First-principles data

CuSeO3 (P21/m) was studied in r2SCAN+U+rVV10, where its Cu 3d orbital occupancy per atom equals 9.2, its occupied Cu 3d band center relative to the valence band maximum equals -3.56 eV, its Se 4p orbital occupancy per atom equals 2.1, its occupied Se 4p band center relative to the valence band maximum equals -5.01 eV, its O 2p orbital occupancy per atom equals 4.9 and its occupied O 2p band center relative to the valence band maximum equals -3.21 eV.
NbW5Mo4 (P4/mmm, No. 123) was studied in r²SCAN, where its density of states at the Fermi level equals 0.46 per eV per atom.
Within r²SCAN, CaGeF6 (R-3) is found to have a single-crystal elastic constant C11 of 31.8 GPa, a single-crystal elastic constant C12 of -13.8 GPa, a single-crystal elastic constant C13 of 13.1 GPa, a single-crystal elastic constant C33 of 51.5 GPa, a single-crystal elastic constant C44 of 35.3 GPa and a single-crystal elastic constant C14 of -17.8 GPa.
TlAgPb2Cl6 (R3, No. 146) was studied in r2SCAN+rVV10, where its formation energy relative to the convex hull equals 81 meV per atom, its cohesive energy equals 3.15 eV per atom, its density equals 5.20 g/cm^3 and its E_form (SOC) equals -1.105 eV per atom.
Within r2SCAN+rVV10, C3H6N7NaO2 (C2/c, No. 15) is found to have a splitting of the top two valence bands of 0.11 eV.
Within r²SCAN, FeCoZn2 (P4mm, No. 99) is found to have a magnetization M of 0.00 μB/atom.
Within r²SCAN, SrMg11Pd (C2/m) is found to have a single-crystal elastic constant C46 of 0.9 GPa.
Within r²SCAN, Mg5GaAl2 (Cmcm) is found to have a Ga 4s orbital occupancy per atom of 1.4, an occupied Ga 4s band center relative to the Fermi level of -5.93 eV, a Ga 4p orbital occupancy per atom of 2.7, an occupied Ga 4p band center relative to the Fermi level of -3.57 eV, an Al 3p orbital occupancy per atom of 2.8 and an occupied Al 3p band center relative to the Fermi level of -3.21 eV.